Computed values

[r²SCAN+rVV10] C16H19ClFN in P-1: electron mass (at 13° from [111]) = 2.7 m_e, electron mass (at 26° from [11−1]) = 6.6 m_e, electron mass (at 8° from [1−10]) = 17 m_e
[r²SCAN+rVV10] Ca2Sn2Se5 in Cmc21: energy above hull = 96 meV/atom, cohesive energy = 3.96 eV/atom, density = 4.85 g/cm³, formation energy with spin-orbit coupling = -1.193 eV/atom
[r²SCAN + SOC] Cd2Br3F in C2/m: valence spin splitting = 0.00 meV, valence spin splitting coefficient α = 0.00 eV Å, conduction spin splitting = 0.00 meV, conduction spin splitting coefficient α = 0.00 eV Å
[DFT-r2SCAN] LaY5Au4 in P4/mmm: width of hyperbolic range = 0.00 eV, mean interband ε2 from 800 to 2500 nm = 38
[DFT-r2SCAN] Ti4BiSb in I4mm: mean Bader basin volume (Ti) = 13.9 Å³, mean Bader basin volume (Bi) = 32.6 Å³, mean Bader basin volume (Sb) = 31.4 Å³
[r²SCAN+rVV10] SrIn2Se2S2 in Cccm: bulk over shear modulus = 1.72, longitudinal sound speed = 3.73 km/s, transverse sound speed = 2.13 km/s, mean sound speed = 2.37 km/s, Debye temperature = 234 K, minimum lattice thermal conductivity = 0.49 W/(m K)
[r²SCAN+U] Rb4Np3O10 in I4/mmm: states at the Fermi level per eV per atom of its element (Np 6d) = 0.010, states at the Fermi level per eV per atom of its element (Np 5f) = 0.42, states at the Fermi level per eV per atom of its element (O 2p) = 0.019
[DFT-r2SCAN] Ca3Pd9B2Bi in P-3m1: resistivity times mean free path along worst axis = 59.5 ×10⁻¹⁶ Ω m²
[DFT-r2SCAN] Rb3KMo2O8 in P-3m1: energy above hull = 7 meV/atom, cohesive energy = 4.92 eV/atom, density = 3.65 g/cm³
[r²SCAN+rVV10] KDyS2 in R-3m: formation energy = -2.21 eV/atom
[r²SCAN+rVV10] BiScS2 in P2/c: mean Bader basin volume (Bi) = 33.0 Å³, mean Bader basin volume (Sc) = 9.8 Å³, mean Bader basin volume (S) = 27.4 Å³
[DFT-r2SCAN] YV6Sn2Ge4 in P6/mmm: interband ε2 (3 eV) = 14, interband ε2 (5 eV) = 15
[DFT-r2SCAN] CoAlAm3S7 in P63: mean Bader basin volume (Co) = 9.8 Å³, mean Bader basin volume (Al) = 4.9 Å³, mean Bader basin volume (Am) = 20.2 Å³, mean Bader basin volume (S) = 25.9 Å³
[DFT-r2SCAN] NbFeRh2 in P4/mmm: electrons per atom (filled shells, Nb 4d) = 4.1, band centre from the Fermi level (filled shells, Nb 4d) = -3.18 eV, electrons per atom (filled shells, Fe 3d) = 6.6, band centre from the Fermi level (filled shells, Fe 3d) = -2.87 eV, electrons per atom (filled shells, Rh 4d) = 8.3, band centre from the Fermi level (filled shells, Rh 4d) = -3.03 eV
[DFT-r2SCAN] Ta3NbCo2 in Fmm2: states at the Fermi level = 0.80 per eV per atom
[DFT-r2SCAN] Cu2Sb in P4/nmm: reflectance (450 nm) = 58 %, reflectance (550 nm) = 52 %, reflectance (633 nm) = 41 %, reflectance (650 nm) = 43 %
[r²SCAN+U] SrCeO2I in Cmcm: electron mass (along a) = 0.88 m_e, electron mass (along c) = 0.88 m_e, electron mass (along b) = 13 m_e
[DFT-r2SCAN] Pu2O2S in P-3m1: electron effective mass = 3.90 m_e
[DFT-r2SCAN] Mg2IrP in Amm2: mean Bader basin volume (Mg) = 6.2 Å³, mean Bader basin volume (Ir) = 32.5 Å³, mean Bader basin volume (P) = 24.6 Å³
[DFT-r2SCAN] La3Pd2Cu9 in Immm: volume = 17.2 Å³/atom
[r²SCAN+U shifted to the HSE06 gap] Ca3Mo2Si3O12 in Ia-3d: refractive index at long wavelengths = 1.89, electronic permittivity = 3.57, refractive index at 589 nm = 1.92, Abbe number = 38, onset of direct absorption at 1 per μm = 3.93 eV, calculated onset above band gap = 0.54 eV
[DFT-r2SCAN] Sc4C2BiS in P-6m2: electrons per atom (filled shells, Sc 3d) = 1.7, band centre from the Fermi level (filled shells, Sc 3d) = -2.91 eV, electrons per atom (filled shells, C 2p) = 3.5, band centre from the Fermi level (filled shells, C 2p) = -2.25 eV, electrons per atom (filled shells, Bi 6s) = 1.8, band centre from the Fermi level (filled shells, Bi 6s) = -11.42 eV
[DFT-r2SCAN] Zr3NbAl8 in R3m: interband ε2 (3 eV) = 19, interband ε2 (5 eV) = 12
[r²SCAN + SOC] CdThF6 in Fm-3m: valence spin splitting = 0.00 meV, valence spin splitting coefficient α = 0.00 eV Å, conduction spin splitting = 0.00 meV, conduction spin splitting coefficient α = 0.00 eV Å
[DFT-r2SCAN] Nb2Fe5SiB2 in P4/mbm: interband ε2 (0.5 eV) = 12, interband ε2 (0.75 eV) = 13, interband ε2 (1 eV) = 24, interband ε2 (1.25 eV) = 23, interband ε2 (1.5 eV) = 26, interband ε2 (2 eV) = 27
[DFT-r2SCAN] Ba3(CO3)Cl4 in Pnma: electron mass (along b) = 1.0 m_e, electron mass (along c) = 1.1 m_e, electron mass (along a) = 2.7 m_e
[DFT-r2SCAN] Y3RuAu2 in P4/mmm: bulk modulus = 102 GPa
[r²SCAN+rVV10 shifted to the HSE06 gap] CaPb2SnS4 in P2/m: refractive index at long wavelengths = 3.59, electronic permittivity = 12.9, refractive index at 589 nm = 4.11, birefringence at long wavelengths = 0.105, birefringence at 589 nm = 0.078, onset of direct absorption at 1 per μm = 0.66 eV
[r²SCAN+rVV10] NdPSe4 in P-1: hole density of states mass = 3.0 m_e, effective density of valence states at 300 K = 1.3e+20 per cm³, distance to the next valence band = 0.10 eV
[DFT-r2SCAN] AgZr3S6 in R-3: absorption of a small sphere in water (400 to 700 nm) = 10 μm²/μm³, absorption of a small sphere in water (700 to 1350 nm) = 3.2 μm²/μm³
[DFT-r2SCAN] Y3Mg3PtCuZn in P-6: mean Bader basin volume (Y) = 17.7 Å³, mean Bader basin volume (Mg) = 8.8 Å³, mean Bader basin volume (Pt) = 40.1 Å³, mean Bader basin volume (Cu) = 39.9 Å³, mean Bader basin volume (Zn) = 36.7 Å³
[r²SCAN+rVV10] CrNpSe4 in P2/m: electron effective mass = 2.70 m_e